Relaxed structures from a DFT study of one In atom on free-standing monolayer 1H-MoS2 with one S vacancy in the upper face, at 6% biaxial tension

They can include metastable forms and reference structures, such as a clean host or a free molecule. Learned potentials proposed many of the starting structures, and made any amorphous part.

A slab (InMo27S53, net moment 1 μB), relaxed in r2SCAN+rVV10:
81
Lattice="15.1323 8.7367 0 -15.1323 8.7367 0 0 0 17" pbc="T T F"
S -1.699 2.959 6.625
S 1.697 2.959 6.625
S -11.721 8.727 6.625
S 11.72 8.728 6.625
S -1.715 14.523 6.625
S 1.713 14.523 6.625
S -5.056 2.918 6.659
S 5.054 2.918 6.659
S -10.083 5.82 6.659
S -6.727 5.826 6.656
S -3.371 5.838 6.653
S -0.001 5.832 6.66
S 3.368 5.838 6.653
S 6.724 5.826 6.656
S 10.081 5.821 6.66
S -8.392 8.735 6.653
S -5.045 8.736 6.656
S -1.684 8.736 6.656
S 1.681 8.736 6.656
S 5.043 8.736 6.656
S 8.39 8.735 6.653
S -6.725 11.648 6.656
S -3.373 11.636 6.653
S -0.001 11.636 6.659
S 3.37 11.636 6.653
S 6.723 11.648 6.656
S -0.001 0 6.783
Mo -1.783 1.028 8.098
Mo 1.781 1.029 8.097
Mo -0.001 15.416 8.097
Mo -6.733 3.886 8.158
Mo -3.373 3.903 8.155
Mo -0.001 3.888 8.156
Mo 3.371 3.903 8.155
Mo 6.731 3.886 8.158
Mo -11.766 6.792 8.156
Mo -8.401 6.796 8.157
Mo -5.047 6.799 8.159
Mo -1.687 6.801 8.157
Mo 1.684 6.801 8.157
Mo 5.045 6.799 8.159
Mo 8.399 6.796 8.157
Mo 11.764 6.793 8.156
Mo -10.067 9.705 8.155
Mo -6.722 9.707 8.159
Mo -3.366 9.704 8.159
Mo -0.001 9.7 8.158
Mo 3.364 9.703 8.159
Mo 6.72 9.707 8.159
Mo 10.065 9.705 8.155
Mo -5.048 12.613 8.157
Mo -1.696 12.601 8.155
Mo 1.693 12.601 8.155
Mo 5.046 12.613 8.157
S -1.688 2.914 9.647
S 1.686 2.914 9.647
S -11.766 8.741 9.647
S 11.764 8.741 9.647
S -1.681 14.555 9.647
S 1.679 14.555 9.647
S -5.053 2.916 9.651
S 5.05 2.916 9.651
S -10.086 5.822 9.654
S -6.727 5.825 9.661
S -3.368 5.834 9.66
S -0.001 5.828 9.654
S 3.366 5.834 9.66
S 6.725 5.825 9.661
S 10.084 5.822 9.654
S -8.397 8.736 9.66
S -5.045 8.736 9.661
S -1.683 8.735 9.661
S 1.681 8.735 9.661
S 5.043 8.736 9.661
S 8.395 8.735 9.66
S -6.725 11.649 9.661
S -3.37 11.64 9.66
S -0.001 11.64 9.651
S 3.368 11.64 9.66
S 6.723 11.649 9.661
In -15.13 8.735 10.375

A slab (InMo27S53, net moment 3 μB), relaxed in r2SCAN+rVV10:
81
Lattice="15.1323 8.7367 0 -15.1323 8.7367 0 0 0 17" pbc="T T F"
S -1.678 2.946 6.626
S 1.718 2.946 6.625
S -11.701 8.715 6.626
S 11.74 8.715 6.626
S -1.694 14.511 6.625
S 1.734 14.511 6.625
S -5.035 2.906 6.659
S -10.062 5.808 6.66
S -6.706 5.813 6.656
S -3.35 5.826 6.653
S 0.02 5.819 6.66
S 3.389 5.826 6.653
S 6.745 5.813 6.657
S -8.371 8.723 6.654
S -5.024 8.724 6.657
S -1.663 8.723 6.656
S 1.702 8.723 6.656
S 5.064 8.724 6.657
S 8.411 8.723 6.654
S -10.058 11.643 6.66
S -6.705 11.636 6.657
S -3.352 11.623 6.653
S 0.02 11.624 6.659
S 3.391 11.623 6.653
S 6.744 11.636 6.657
S -5.031 14.545 6.661
S -15.113 8.724 6.782
Mo -1.762 1.016 8.098
Mo -13.332 9.752 8.098
Mo 0.02 15.404 8.097
Mo -6.712 3.874 8.159
Mo -3.352 3.891 8.155
Mo 0.02 3.875 8.156
Mo 3.392 3.89 8.156
Mo -11.745 6.78 8.157
Mo -8.38 6.784 8.158
Mo -5.026 6.786 8.16
Mo -1.666 6.788 8.157
Mo 1.705 6.788 8.157
Mo 5.066 6.786 8.16
Mo 8.419 6.784 8.158
Mo -10.046 9.693 8.156
Mo -6.701 9.695 8.16
Mo -3.345 9.691 8.16
Mo 0.02 9.687 8.158
Mo 3.385 9.691 8.16
Mo 6.741 9.695 8.16
Mo 10.086 9.693 8.156
Mo -8.381 12.611 8.159
Mo -5.027 12.601 8.158
Mo -1.674 12.589 8.155
Mo 1.714 12.589 8.155
Mo 5.067 12.601 8.158
Mo -3.348 15.517 8.157
S -1.667 2.902 9.648
S 1.707 2.901 9.648
S -11.746 8.728 9.648
S 11.785 8.728 9.648
S -1.66 14.543 9.648
S 1.7 14.543 9.648
S -5.032 2.904 9.652
S -10.065 5.81 9.654
S -6.706 5.813 9.662
S -3.348 5.822 9.661
S 0.02 5.816 9.654
S 3.387 5.822 9.661
S 6.746 5.813 9.662
S -8.376 8.723 9.661
S -5.024 8.724 9.662
S -1.662 8.723 9.661
S 1.702 8.723 9.661
S 5.064 8.724 9.662
S 8.416 8.723 9.661
S -10.061 11.641 9.652
S -6.704 11.636 9.662
S -3.349 11.627 9.661
S 0.02 11.628 9.652
S 3.389 11.627 9.661
S 6.744 11.636 9.662
S -5.028 14.547 9.655
In 0.018 17.46 10.375

A slab (InMo27S53, net moment 1 μB), relaxed in r2SCAN+rVV10:
81
Lattice="15.1323 8.7367 0 -15.1323 8.7367 0 0 0 17" pbc="T T F"
In 13.62 9.59 5.975
S -5.064 2.926 8.013
S -1.693 2.995 7.973
S 1.708 2.974 7.972
S -10.08 5.819 8.024
S -6.728 5.828 8.016
S 0.009 5.847 8.023
S 3.375 5.85 8.012
S 6.724 5.823 8.019
S -3.373 5.853 8.013
S -11.711 8.723 7.978
S -8.39 8.73 8.014
S -5.048 8.736 8.019
S -1.682 8.737 8.018
S 1.688 8.742 8.017
S 5.046 8.738 8.019
S 8.383 8.732 8.015
S 11.703 8.701 7.98
S -6.731 11.64 8.019
S -3.379 11.625 8.012
S 0.004 11.63 8.017
S 3.38 11.632 8.014
S 6.723 11.648 8.017
S -10.076 11.654 8.018
S -5.063 14.539 8.023
S -1.728 14.504 7.976
S 1.727 14.505 7.975
S 0.015 17.46 8.202
Mo 1.812 1.05 9.449
Mo 0.013 15.366 9.439
Mo -1.795 1.061 9.452
Mo -6.734 3.889 9.514
Mo -3.379 3.915 9.507
Mo 0.016 3.9 9.514
Mo 3.374 3.911 9.508
Mo -11.765 6.791 9.519
Mo -8.399 6.794 9.519
Mo -5.05 6.801 9.52
Mo -1.684 6.805 9.519
Mo 1.693 6.81 9.518
Mo 5.049 6.8 9.522
Mo 8.398 6.79 9.52
Mo -10.066 9.7 9.512
Mo -6.726 9.703 9.522
Mo -3.367 9.699 9.521
Mo 0.003 9.701 9.518
Mo 3.369 9.705 9.522
Mo 6.721 9.708 9.521
Mo 10.058 9.711 9.507
Mo -8.404 12.619 9.52
Mo -5.055 12.602 9.519
Mo -1.699 12.591 9.508
Mo 1.704 12.598 9.512
Mo 5.05 12.611 9.52
Mo -3.378 15.501 9.516
S -5.049 2.917 11.006
S -1.678 2.929 10.993
S 1.689 2.918 11
S 5.045 2.914 11.01
S -10.084 5.822 11.015
S -6.727 5.824 11.023
S -3.37 5.836 11.021
S 0.008 5.836 11.014
S 3.37 5.837 11.021
S 6.725 5.822 11.024
S -11.773 8.738 11.004
S -8.401 8.732 11.024
S -5.047 8.735 11.025
S -1.68 8.736 11.023
S 1.685 8.742 11.024
S 5.048 8.738 11.025
S 8.399 8.737 11.019
S 11.769 8.739 10.982
S -6.732 11.642 11.025
S -3.371 11.634 11.02
S 0.001 11.643 11.009
S 3.372 11.64 11.024
S 6.727 11.65 11.023
S -5.054 14.545 11.018
S -1.673 14.543 10.992
S 1.686 14.555 11.004

A slab (InMo27S53, net moment 1 μB), relaxed in r2SCAN+rVV10:
81
Lattice="15.1323 8.7367 0 -15.1323 8.7367 0 0 0 17" pbc="T T F"
In -0.001 1.642 5.961
S -1.695 2.974 7.989
S 1.69 2.974 7.989
S -6.73 5.822 8.031
S -3.38 5.849 8.026
S 3.374 5.849 8.026
S 6.725 5.822 8.031
S -0.003 5.85 8.035
S -11.703 8.716 7.988
S -8.387 8.727 8.028
S -5.049 8.736 8.033
S -1.688 8.74 8.033
S 1.682 8.74 8.033
S 5.043 8.736 8.033
S 8.381 8.727 8.028
S 11.698 8.716 7.989
S -6.727 11.641 8.032
S -3.383 11.628 8.028
S -0.003 11.632 8.033
S 3.377 11.628 8.028
S 6.721 11.641 8.032
S -10.069 11.651 8.031
S 10.064 11.651 8.031
S -5.057 14.549 8.039
S -1.73 14.505 7.99
S 1.724 14.504 7.989
S 5.052 14.549 8.039
S -0.003 17.459 8.23
Mo -3.388 3.91 9.52
Mo -0.003 3.913 9.528
Mo 3.382 3.91 9.52
Mo -8.4 6.79 9.534
Mo -5.053 6.798 9.534
Mo -1.691 6.807 9.532
Mo 1.686 6.806 9.532
Mo 5.047 6.798 9.534
Mo 8.394 6.791 9.534
Mo -10.061 9.694 9.527
Mo -6.724 9.703 9.536
Mo -3.371 9.702 9.537
Mo -0.003 9.701 9.534
Mo 3.365 9.702 9.536
Mo 6.719 9.703 9.536
Mo 10.056 9.694 9.527
Mo -13.303 9.755 9.464
Mo 13.297 9.755 9.464
Mo -8.401 12.618 9.53
Mo -5.053 12.605 9.534
Mo -1.705 12.596 9.525
Mo 1.7 12.596 9.525
Mo 5.048 12.605 9.534
Mo 8.396 12.618 9.53
Mo -0.003 15.362 9.461
Mo -3.373 15.521 9.533
Mo 3.367 15.521 9.532
S -1.699 2.911 10.997
S 1.694 2.91 10.997
S 5.047 2.913 11.022
S -6.729 5.82 11.037
S -3.375 5.832 11.033
S -0.003 5.84 11.031
S 3.37 5.832 11.033
S 6.723 5.82 11.037
S -11.761 8.724 11.022
S -8.397 8.73 11.038
S -5.049 8.733 11.039
S -1.686 8.738 11.038
S 1.681 8.738 11.038
S 5.043 8.733 11.039
S 8.391 8.73 11.038
S 11.756 8.724 11.022
S -6.73 11.643 11.039
S -3.375 11.637 11.038
S -0.003 11.643 11.024
S 3.369 11.637 11.038
S 6.725 11.643 11.038
S 10.079 11.649 11.022
S -5.053 14.552 11.029
S -1.684 14.551 11.018
S 1.679 14.551 11.017
S 5.047 14.551 11.029

A slab (InMo27S53, net moment 1 μB), relaxed in r2SCAN+rVV10:
81
Lattice="15.1323 8.7367 0 -15.1323 8.7367 0 0 0 17" pbc="T T F"
In 0.013 15.758 5.974
S -5.057 2.941 8.019
S 5.057 2.945 8.019
S -1.701 2.992 7.978
S 1.706 3.001 7.976
S -10.062 5.839 8.023
S -6.717 5.844 8.02
S 6.715 5.847 8.019
S 10.063 5.841 8.024
S -3.368 5.863 8.015
S -0.001 5.854 8.026
S 3.367 5.868 8.015
S -11.698 8.744 7.976
S 11.699 8.748 7.972
S -8.379 8.755 8.013
S -5.043 8.753 8.02
S -1.685 8.752 8.017
S 1.681 8.754 8.017
S 5.04 8.758 8.021
S 8.376 8.755 8.013
S -3.385 11.645 8.013
S -0.004 11.645 8.013
S -6.727 11.668 8.019
S 3.377 11.65 8.015
S 6.725 11.668 8.02
S -1.75 14.53 7.972
S 1.745 14.541 7.979
S 0.001 0.04 8.202
Mo -1.82 1.066 9.447
Mo 1.817 1.084 9.438
Mo -6.729 3.905 9.521
Mo -3.368 3.927 9.513
Mo -0.001 3.908 9.52
Mo 3.368 3.934 9.513
Mo 6.728 3.909 9.519
Mo -11.738 6.817 9.515
Mo -8.388 6.815 9.52
Mo -5.042 6.817 9.524
Mo -1.687 6.823 9.52
Mo 1.684 6.824 9.521
Mo 5.041 6.822 9.524
Mo 8.386 6.817 9.519
Mo 11.745 6.82 9.515
Mo -10.057 9.726 9.509
Mo -6.718 9.728 9.522
Mo -3.367 9.72 9.521
Mo -0.003 9.717 9.515
Mo 3.362 9.724 9.521
Mo 6.717 9.729 9.523
Mo 10.056 9.722 9.508
Mo -5.053 12.632 9.52
Mo -1.703 12.609 9.506
Mo 1.692 12.612 9.507
Mo 5.051 12.634 9.52
Mo -0.021 15.407 9.451
S -5.047 2.932 11.01
S -1.682 2.928 11.004
S 1.683 2.938 11.004
S 5.047 2.936 11.009
S -10.071 5.844 11.018
S -6.718 5.843 11.026
S -0.001 5.849 11.016
S 6.717 5.845 11.026
S 10.073 5.845 11.015
S -3.364 5.852 11.025
S 3.364 5.857 11.025
S -11.761 8.773 10.993
S -8.392 8.757 11.021
S -5.043 8.755 11.026
S -1.682 8.756 11.024
S 1.678 8.758 11.023
S 5.039 8.759 11.026
S 8.39 8.757 11.022
S 11.759 8.761 11
S -6.728 11.67 11.024
S -3.37 11.657 11.021
S -0.004 11.663 11.005
S 3.364 11.662 11.02
S 6.726 11.669 11.025
S -1.698 14.576 10.992
S 1.678 14.58 10.983

A slab (InMo27S53, net moment 1 μB), relaxed in r2SCAN+rVV10:
81
Lattice="15.1323 8.7367 0 -15.1323 8.7367 0 0 0 17" pbc="T T F"
In -13.703 7.913 5.961
S -5.053 2.916 8.034
S 5.062 2.925 8.031
S -1.702 2.975 7.991
S 1.703 2.978 7.989
S -10.061 5.807 8.035
S -6.716 5.821 8.033
S -3.367 5.845 8.028
S 0 5.835 8.039
S 3.371 5.845 8.028
S 6.725 5.825 8.031
S 10.078 5.817 8.039
S -11.706 8.711 7.99
S -8.374 8.732 8.026
S -5.039 8.734 8.033
S -1.683 8.735 8.031
S 1.684 8.732 8.031
S 5.048 8.731 8.033
S 8.386 8.728 8.028
S 11.704 8.721 7.991
S -6.721 11.647 8.031
S -3.377 11.63 8.028
S -0.004 11.625 8.031
S 3.382 11.62 8.026
S 6.732 11.64 8.033
S -1.728 14.508 7.989
S 1.735 14.517 7.99
S -0.007 0.003 8.231
Mo -1.822 1.051 9.463
Mo 1.803 1.074 9.465
Mo -6.725 3.881 9.534
Mo -3.367 3.909 9.526
Mo 0 3.89 9.533
Mo 3.372 3.911 9.527
Mo 6.734 3.887 9.53
Mo -11.739 6.776 9.529
Mo -8.388 6.791 9.532
Mo -5.041 6.798 9.536
Mo -1.685 6.804 9.534
Mo 1.688 6.802 9.533
Mo 5.048 6.797 9.536
Mo 8.396 6.792 9.534
Mo 11.762 6.79 9.532
Mo -10.048 9.709 9.52
Mo -6.715 9.706 9.533
Mo -3.363 9.702 9.536
Mo 0 9.696 9.53
Mo 3.368 9.697 9.533
Mo 6.724 9.701 9.536
Mo 10.063 9.696 9.526
Mo -5.048 12.609 9.533
Mo -1.702 12.596 9.527
Mo 1.699 12.583 9.52
Mo 5.056 12.603 9.532
Mo -0.03 15.373 9.464
S -5.043 2.91 11.024
S -1.684 2.913 11.019
S 1.682 2.924 11.023
S -10.07 5.812 11.031
S -6.718 5.821 11.038
S -3.363 5.834 11.038
S 0 5.83 11.029
S 3.369 5.835 11.038
S 6.725 5.821 11.038
S 10.082 5.819 11.029
S -11.758 8.746 10.997
S -8.39 8.737 11.033
S -5.041 8.735 11.039
S -1.68 8.737 11.038
S 1.682 8.735 11.036
S 5.046 8.733 11.039
S 8.397 8.73 11.038
S 11.767 8.736 11.018
S -10.08 11.65 11.021
S -6.724 11.647 11.036
S -3.369 11.637 11.037
S 0.003 11.639 11.021
S 3.37 11.632 11.033
S 6.731 11.642 11.038
S 1.678 14.545 10.997
S -1.693 14.553 11.022

A slab (InMo27S53, net moment 1 μB), relaxed in r2SCAN+rVV10:
81
Lattice="15.1323 8.7367 0 -15.1323 8.7367 0 0 0 17" pbc="T T F"
In -0.141 16.688 6.305
S 1.724 2.977 7.637
S -1.619 3.147 7.638
S -6.657 5.765 7.648
S 3.38 5.849 7.642
S 6.673 5.756 7.633
S -3.306 6.031 7.589
S 0.066 5.955 7.636
S 8.262 8.604 7.588
S 11.608 8.584 7.632
S -8.369 8.687 7.635
S 5.04 8.733 7.638
S -5.036 8.755 7.639
S -1.636 8.826 7.633
S 1.724 8.798 7.632
S -10.074 11.612 7.65
S -6.751 11.595 7.633
S -3.373 11.63 7.642
S 6.821 11.641 7.648
S 3.443 11.655 7.636
S -5.137 14.451 7.637
S -1.745 14.511 7.634
S 1.725 14.55 7.646
S -4.788 2.776 7.705
S -10.047 5.821 7.66
S -11.751 8.756 7.655
S 0.05 11.676 7.65
Mo -2.84 1.655 9.149
Mo -6.606 3.827 9.142
Mo 3.401 3.912 9.148
Mo -3.231 4.225 9.142
Mo 8.318 6.705 9.143
Mo -8.345 6.761 9.146
Mo -5.007 6.832 9.142
Mo 5.041 6.785 9.143
Mo -1.631 6.925 9.143
Mo 1.729 6.882 9.144
Mo 9.866 9.441 9.139
Mo -10.027 9.669 9.148
Mo -6.724 9.68 9.143
Mo -3.348 9.726 9.142
Mo 3.398 9.733 9.142
Mo 6.719 9.675 9.14
Mo 0.047 9.759 9.14
Mo -5.093 12.547 9.145
Mo -8.419 12.571 9.143
Mo -1.688 12.586 9.146
Mo 1.769 12.601 9.147
Mo 5.118 12.607 9.146
S -0.341 0.217 9.195
Mo 1.827 1.112 9.173
Mo 0.117 4.06 9.152
Mo -11.737 6.803 9.157
Mo -0.012 15.293 9.194
Mo -3.478 15.364 9.151
S -4.787 2.773 10.581
S -10.038 5.816 10.641
S -6.654 5.764 10.638
S 3.384 5.854 10.648
S 5.041 8.734 10.645
S -5.035 8.755 10.645
S -10.071 11.614 10.644
S -3.373 11.625 10.647
S 6.823 11.638 10.637
S 0.049 11.674 10.639
S 1.734 2.997 10.675
S -1.628 3.156 10.657
S 6.673 5.758 10.653
S -3.307 6.031 10.695
S 0.065 5.963 10.658
S 8.263 8.607 10.693
S 11.591 8.585 10.655
S -8.364 8.689 10.654
S -11.725 8.761 10.66
S -1.636 8.828 10.65
S 1.724 8.8 10.652
S -6.752 11.594 10.655
S 3.443 11.649 10.653
S -5.142 14.45 10.658
S -1.754 14.484 10.678
S 1.74 14.518 10.674

A slab (InMo27S53, net moment 1 μB), relaxed in r2SCAN+rVV10:
81
Lattice="15.1323 8.7367 0 -15.1323 8.7367 0 0 0 17" pbc="T T F"
S -1.733 3.245 6.916
S -3.337 6.102 6.925
S 8.178 8.575 6.925
S 11.454 8.614 6.917
S -4.88 2.816 7.007
S 1.699 2.877 7.048
S 6.648 5.732 6.994
S -10.015 5.782 7.018
S -6.669 5.788 6.998
S 3.35 5.805 7.007
S 0.036 5.924 7.001
S -8.347 8.692 7.006
S 4.997 8.696 6.998
S -5.033 8.797 6.998
S -1.641 8.85 6.994
S 1.697 8.77 7
S -10.093 11.592 7.026
S -6.746 11.618 7.001
S 3.431 11.619 7.006
S 6.785 11.617 6.998
S -3.353 11.67 7.007
S 0.046 11.68 7.026
S -5.113 14.479 7.001
S -1.642 14.564 7.049
S -11.681 8.693 7.054
S 1.763 14.506 7.055
In -0.58 0.338 7.281
Mo -3.018 1.741 8.387
Mo -6.647 3.837 8.481
Mo 3.37 3.876 8.523
Mo 0.046 4.002 8.499
Mo -3.302 4.298 8.466
Mo -11.669 6.737 8.537
Mo 8.29 6.7 8.497
Mo -8.331 6.752 8.51
Mo 1.703 6.843 8.505
Mo 5.011 6.752 8.506
Mo -5.019 6.871 8.498
Mo -1.658 6.943 8.497
Mo 9.758 9.446 8.466
Mo -9.996 9.648 8.528
Mo 6.672 9.647 8.497
Mo -6.708 9.703 8.51
Mo 3.374 9.694 8.51
Mo -3.343 9.757 8.506
Mo 0.036 9.754 8.514
Mo -8.43 12.564 8.514
Mo -5.075 12.575 8.506
Mo -1.672 12.616 8.523
Mo 1.778 12.569 8.529
Mo 5.119 12.575 8.51
Mo -3.444 15.432 8.5
Mo -13.19 9.712 8.642
Mo 0.126 15.303 8.644
S -4.857 2.803 9.9
S -1.723 3.129 9.948
S -14.915 8.611 9.862
S 11.56 8.663 9.948
S 1.693 2.967 10.049
S 6.656 5.744 10.017
S -9.988 5.766 10.02
S -6.654 5.768 9.993
S 3.352 5.821 10.017
S 0.02 5.92 9.995
S -8.325 8.683 10.026
S 5.009 8.696 10.011
S -5.027 8.786 10.012
S -1.647 8.835 10.018
S 1.698 8.762 10.019
S -10.08 11.604 10.02
S -6.74 11.621 10.02
S 3.449 11.604 10.026
S 6.809 11.614 9.993
S -3.365 11.659 10.018
S 0.042 11.663 10.02
S -5.118 14.495 9.996
S -1.724 14.523 10.05
S -3.33 6.067 10.052
S 8.213 8.586 10.052
S -11.58 8.66 10.083
S 1.843 14.435 10.084

A slab (InMo27S53, net moment 1 μB), relaxed in r2SCAN+rVV10:
81
Lattice="15.1323 8.7367 0 -15.1323 8.7367 0 0 0 17" pbc="T T F"
S 1.732 2.994 6.381
S -1.633 3.157 6.394
S 6.676 5.744 6.4
S -10.043 5.798 6.411
S -6.658 5.752 6.413
S 3.386 5.847 6.406
S -3.312 6.023 6.355
S 0.067 5.962 6.395
S 8.259 8.592 6.355
S 11.581 8.571 6.394
S -11.707 8.729 6.384
S -8.36 8.671 6.396
S -5.034 8.744 6.406
S 5.042 8.724 6.406
S -1.636 8.819 6.401
S 1.726 8.793 6.398
S -10.075 11.601 6.412
S -6.752 11.581 6.398
S -3.371 11.616 6.406
S 3.443 11.64 6.396
S 6.822 11.626 6.413
S 0.048 11.662 6.413
S -5.131 14.433 6.395
S -1.73 14.475 6.381
S 1.722 14.51 6.384
S -4.79 2.764 6.462
S -0.319 0.184 7.819
Mo 1.876 1.099 7.881
Mo -2.862 1.652 7.881
Mo -6.61 3.816 7.908
Mo 3.399 3.908 7.908
Mo 0.115 4.063 7.902
Mo -3.241 4.224 7.908
Mo -8.347 6.745 7.906
Mo 8.324 6.692 7.908
Mo -11.744 6.781 7.896
Mo -5.01 6.822 7.91
Mo 5.044 6.776 7.91
Mo -1.633 6.917 7.909
Mo 1.732 6.878 7.909
Mo 9.853 9.43 7.908
Mo -10.021 9.647 7.904
Mo -6.723 9.666 7.908
Mo -3.347 9.716 7.91
Mo 0.048 9.749 7.91
Mo 3.4 9.725 7.909
Mo 6.719 9.664 7.91
Mo -5.091 12.533 7.908
Mo -8.419 12.557 7.909
Mo -1.686 12.576 7.909
Mo 1.768 12.592 7.904
Mo 5.117 12.592 7.905
Mo -3.464 15.342 7.902
Mo -0.013 15.294 7.882
S -4.789 2.764 9.342
S 1.719 2.978 9.421
S -1.617 3.133 9.416
S 6.677 5.743 9.418
S -10.051 5.803 9.392
S -6.661 5.752 9.403
S 3.384 5.845 9.413
S 0.067 5.957 9.417
S 11.609 8.57 9.415
S -11.726 8.73 9.404
S -8.365 8.67 9.416
S -5.036 8.744 9.413
S 5.041 8.725 9.413
S -1.635 8.818 9.419
S 1.727 8.793 9.419
S -10.076 11.596 9.401
S -6.752 11.581 9.419
S -3.371 11.619 9.413
S 3.442 11.645 9.417
S 6.82 11.629 9.403
S 0.051 11.665 9.401
S -5.128 14.435 9.417
S -1.723 14.495 9.422
S 1.711 14.527 9.405
S -3.31 6.024 9.463
S 8.259 8.59 9.463
In 14.284 9.219 10.645

A slab (InMo27S53, net moment 1 μB), relaxed in r2SCAN+rVV10:
81
Lattice="15.1323 8.7367 0 -15.1323 8.7367 0 0 0 17" pbc="T T F"
S -3.317 6.01 6.35
S 8.26 8.577 6.35
S 1.721 2.995 6.382
S -1.632 3.144 6.394
S -6.661 5.738 6.407
S 6.675 5.73 6.396
S 3.385 5.835 6.403
S 0.059 5.957 6.391
S 11.585 8.562 6.386
S -11.701 8.7 6.374
S -8.361 8.657 6.391
S -5.038 8.733 6.4
S 5.041 8.711 6.401
S -1.642 8.808 6.392
S 1.724 8.78 6.392
S -10.082 11.587 6.411
S -6.755 11.572 6.393
S -3.373 11.607 6.397
S 0.046 11.644 6.402
S 3.436 11.628 6.39
S 6.82 11.61 6.407
S -5.127 14.426 6.388
S -1.723 14.463 6.37
S 1.701 14.5 6.381
S 5.084 14.517 6.405
S 10.345 11.488 6.459
S 14.792 8.909 7.8
Mo 3.395 3.899 7.908
Mo 0.099 4.065 7.901
Mo -3.244 4.209 7.903
Mo -8.35 6.73 7.899
Mo 8.326 6.679 7.903
Mo -5.014 6.81 7.904
Mo 5.043 6.766 7.906
Mo -1.641 6.91 7.903
Mo 1.729 6.868 7.904
Mo 9.86 9.413 7.903
Mo -10.023 9.629 7.899
Mo 6.719 9.65 7.904
Mo -6.724 9.655 7.903
Mo -3.35 9.707 7.902
Mo 0.044 9.736 7.902
Mo 3.396 9.713 7.903
Mo -13.237 9.82 7.872
Mo 12.275 10.366 7.887
Mo -8.422 12.544 7.906
Mo -5.09 12.525 7.901
Mo 8.521 12.537 7.902
Mo -1.683 12.563 7.897
Mo 1.757 12.577 7.896
Mo 5.113 12.577 7.899
Mo -3.454 15.334 7.893
Mo -0.031 15.313 7.868
Mo 3.381 15.496 7.89
S 10.34 11.486 9.337
S 1.705 2.981 9.426
S -1.626 3.129 9.418
S -6.664 5.738 9.396
S 6.678 5.731 9.414
S 3.383 5.838 9.409
S 0.058 5.958 9.413
S 11.613 8.561 9.405
S -11.723 8.701 9.404
S -8.365 8.655 9.411
S -5.038 8.735 9.406
S 5.04 8.714 9.408
S -1.641 8.809 9.412
S 1.724 8.782 9.414
S -10.079 11.581 9.397
S -6.751 11.572 9.413
S -3.37 11.612 9.404
S 0.047 11.649 9.395
S 3.434 11.634 9.41
S 6.818 11.614 9.397
S -5.119 14.429 9.409
S -1.711 14.485 9.405
S 1.686 14.52 9.39
S 5.076 14.521 9.386
S -3.316 6.013 9.457
S 8.263 8.576 9.457
In -0.107 0.867 10.65
